Simulation summary

Within DFT-HSE06, the point defect Zr<sub>Si</sub> in quartz (silica) [No. 154] (most favourable atomic arrangement for each defect charge) (remark: not checked against measurements) is found to have a change in formation energy at a hydrostatic volume change of -1.5% (charge 0) of 73 meV, a change in formation energy at a hydrostatic volume change of +1.5% (charge 0) of -69 meV, a change in formation energy at -2% biaxial strain in the (001) plane (charge 0) of 183 meV, a change in formation energy at +2% biaxial strain in the (001) plane (charge 0) of -167 meV, a change in formation energy at -1% strain under uniaxial stress along [100] in the most favourable orientation (charge 0) of -13 meV and a change in formation energy at +1% strain under uniaxial stress along [100] in the most favourable orientation (charge 0) of -72 meV. H on As's site in zinc-blende GaAs [F-43m] (charge -2, H relaxed off the site, like an interstitial beside a vacancy, no free-carrier scattering, 1e20 defects/cm³) was studied in HSE06 (partly with r²SCAN force constants) + T-matrix and Boltzmann transport (remark: the same calculation in r2SCAN missed its lab check on dopants that give free carriers; the defect's scattering is probably a little low; may not be converged in the phonon mesh; from a small supercell, whose images affect the defect strongly; rough, as an atom is too loosely held to be harmonic), where its lattice thermal conductivity at 200 K equals 10.9 W/(m K), its lattice thermal conductivity at 400 K equals 8.60 W/(m K) and its lattice thermal conductivity at 600 K equals 7.10 W/(m K). Within PBE0-D3(BJ)/SMD//B3LYP-D4 with no outer waters, the aqueous conversion of [Co(HO2)(H2O)5]²⁺ (octahedral, quintet, ligand bound by 1 O, protonated at O) to [Co(HO2)(H2O)5]²⁺ (octahedral, singlet, ligand bound by 1 O, protonated at O) (ligand, in any protonation state: peroxide) (remark: not checked against measurements; a ligand is largely a radical, so the oxidation state is only formal) is found to have a standard Gibbs energy change at 25 °C of 97.9 kJ/mol. Within LC-ωPBE-D3(BJ)/SMD//B3LYP-D4 with no outer waters, the formation of [MoF<sub>5</sub>(OH)]⁻ and H<sub>2</sub>O from [MoOF<sub>4</sub>(H<sub>2</sub>O)]⁻ and HF in aqueous media (remark: not checked against measurements, and ωB97M-V/SMD's mean absolute error on binding constants is 8.1 log units) is found to have a log10 of the equilibrium constant at 25 °C of -8.8.